Ca2Pt2O7 (space group Fd-3m) by HSE06 hybrid DFT -> calculated energy gap for one spin direction 3.30 eV
Li2AgMnCl6 (space group P1) by HSE06 hybrid DFT -> calculated energy gap for one spin direction 5.44 eV